praseodymium chromite (space group Pnma, no. 62) by r2SCAN+U => compression modulus 189 GPa